First-principles data

[mBJ] rhombohedral ordered Sc0.25Al0.75N (R3m, rhombohedral), -2.25% biaxial strain in the (11-20) plane: calculated band gap = 4.28 eV
[DFT-HSE06] CdSn2O2I2 (C2/m), on the lattice of CdSn2O2Br2: calculated band gap = 1.95 eV
[DFT (LDA)] monoclinic C24H16S2 (P2_1/c, monoclinic): calculated band gap = 1.75 eV
[rev-vdW-DF2] monoclinic PO2 (P2_1/c, monoclinic): calculated band gap = 4.22 eV
[r2SCANh] KAuCdS2 (P2/c), +1% uniaxial strain along [100]: calculated band gap = 2.94 eV
[DFT-HSE06] orthorhombic CdCoF5 (Immm, orthorhombic), +3.6% shear strain between [010] and [001]: calculated band gap = 3.46 eV
[DFT-r2SCAN] orthorhombic VNiGe (Pnma, orthorhombic): calculated band gap = 0.00 eV
[DFT-HSE06] monoclinic ferrous pyrophosphate (C2/m, monoclinic), -0.5% uniaxial strain along [010] (remark: doubtful: this method may have relaxed the cell to another structure than the given one): calculated band gap = 1.35 eV
[LAK] cubic Pb3SiO (Pm-3m, cubic): calculated band gap = 0.00 eV
[HSE06@PBE] MoWO6 (P4mm), -0.8% uniaxial strain along [110]: calculated band gap = 1.62 eV
[OFR2] trigonal CsHgInF6 (P312, trigonal): calculated band gap = 3.10 eV
[revTPSS] tetragonal ordered Mg0.25Cd0.75S (P-4m2, tetragonal): calculated band gap = 1.65 eV